First-principles data

- cubic ScNiRuSn intermetallic (space group F-43m): r²SCAN Fermi-level density of states g(EF) in the presence of SOC 0.39 per eV per atom
- Sc3CuAl3Ge2 (space group P-62m): r²SCAN interband ε2 at 3 eV 15, interband ε2 at 5 eV 10